First-principles data

Formula & Case & Functional & Remark & Result \\
\hline
zinc blende carborundum & tantalum-on-silicon substitution (Ta_Si), charge state +1, free-carrier scattering neglected & HSE06 (partly with r²SCAN force constants) + T-matrix and Boltzmann transport & the same calculation in r2SCAN missed its lab check on dopants that give free carriers; the defect's scattering is probably a little low; from a small supercell, whose images affect the defect strongly & threshold defect concentration (lowering the lattice thermal conductivity at 300 K by 10%) 1.1e+18 cm⁻³; threshold defect concentration (lowering the lattice thermal conductivity at 300 K by 50%) 3.2e+19 cm⁻³ \\
gallium mononitride & fluorine at an interstitial site paired with a phosphorus-on-nitrogen substitution (Fᵢ–P_N), charge 0, spin 1/2, about Cs symmetry, nucleus: Ga with 4 N at 1.96 to 1.98 Å, 3.18 Å from the atom with the most spin & PBEsol on HSE06 geometries & this charge is never the stable one & quadrupole coupling eQVzz/h of ⁶⁹Ga -5.63 MHz; net spin on the atom (in its Voronoi cell) 0.001 electrons \\